Computed values

DFT-LDA gives Cu15In4 in P4/mmm an average DOS within approximately ±0.4 eV of the Fermi level of 0.303 states/eV per atom.
DFT (PBEsol) gives a (111)-oriented slab of CoPt3 (~11 Å thick, outermost Co replaced by Zn) a vacuum work function of 5.38 eV.
DFT (PBEsol) predicts that TaNiRh in C2 has a volume per atom of 13.9 Å³/atom.
HSE06 hybrid DFT predicts that the (110) surface of HfRuSb in F-43m (8.8 Å film) has a vacuum work function of 3.99 eV.
DFT (PBEsol) predicts that a neutral Nb_i center in Rb3NbSe3Te in R3m (32 atoms per supercell) has a M_tot per cell of 1 μ_B and a maximum site-projected spin moment of 0.506 μ_B.
DFT (PBEsol) gives the SnGe2(100) surface in I-4m2 (8.4-Å-thick slab passivated with hydrogen) an ionization energy of 4.37 eV.
HSE06+BSE predicts that MgO3 in Aea2 has a binding energy Eb of the lowest-energy direct exciton of 2.703 eV and a n at 589 nm including e–h interaction of 1.759.
r2SCAN+rVV10 gives MnPtSe3S in Pm an arithmetic mean of the Voigt and Reuss shear moduli of 23.10 GPa, a Young's modulus (Voigt–Reuss–Hill average) of 57.67 GPa, a maximum site-projected spin moment of 3.354 μ_B, a ΔE_mix vs. P2/m MnPtSe4 and P2/m MnPtS4 of 7.032 meV/atom and a ν_VRH of 0.248.
r2SCAN meta-GGA predicts that a neutral C_i center in HfZrZn2 in P4/mmm (32 atoms per supercell) has a maximum host-atom displacement of 0.282 Å.
PET-MAD-S 1.6 (machine-learned potential) gives Fr4K2I5Cl in P-3m1 a volume per atom of 52.5 Å³/atom.
evGW0@r2SCAN gives Cl substituting for O in SrLa2RuO6 in R-3 (1 in 24) (remark: doubtful) a computed maximum bandgap in the neighbourhood of the Fermi energy of 1.480 eV and a computed energy gap between occupied and unoccupied states of 1.480 eV.
r2SCAN+D3(BJ) gives a Sc_Hf center (10-fold site) in Hf3Te2 in I4/mmm (1-in-15 replacement) a substitution energy E_sub of 0.10 eV.